Crystal; Space group; Functional; Formation enthalpy [eV/atom]; measured
TiK2Si3O9; No. 146; r2SCAN+rVV10; -3.00; TiK2Si3O9 (wadeite, P63/m): formation enthalpy -4395.1 kJ/mol (298 K, drop-solution calorimetry)
NbLaNaKO5; No. 129; HSE06; -2.78; -
Pa3Ru9B2; P-3m1; r²SCAN; -0.61; -
RuNiP6; No. 12; r2SCAN+rVV10; -0.47; -
TiY2N3; No. 164; r²SCAN; -1.83; -
CdI2-type SiS2; P-3m1; HSE06+D3; -0.71; SiS2 (Ibam): formation enthalpy -250.6 kJ/mol (298 K)
maslovite (PtBiTe); -; r2SCAN+rVV10; -0.37; -
Zr2NiN2; No. 139; r²SCAN; -1.56; -
V4CaS8; No. 216; r²SCAN; -1.21; -
FeSiB; No. 12; r²SCAN; -0.18; -
chalcopyrite GaAgSe2; -; r2SCANh; -0.59; formation enthalpy -239.4 kJ/mol, or -0.6203 eV/atom (298 K, EMF)
Zn3MgO4; No. 31; HSE06; -1.84; -
Rb2TeS4; No. 14; r2SCANh; -0.70; -
PtNi7; No. 225; r²SCAN; -0.04; -
Ta2Cu2O7; No. 15; r2SCAN+U; -2.23; -
Hg2SiSe4; No. 121; r2SCAN+rVV10; -0.35; -
Ba2GeSi3O10; P21; r²SCAN; -2.93; -
Zn2Pd2Sr3P4; No. 164; r²SCAN; -0.99; -
KPd6Se2; P4/mmm; r²SCAN; -0.36; -
RbCs6S; No. 15; r²SCAN; -0.45; -
marcasite-type RuTe2; -; r²SCAN; -0.40; RuTe2 (pyrite type, Pa-3): formation enthalpy -179 kJ/mol, or -0.618 eV/atom (298 K)
Cu3KTe3; No. 11; HSE06; -0.38; -
Y6Ca2BaO12; No. 174; r²SCAN; -3.61; -
KPd4F12; R-3; r²SCAN; -1.65; -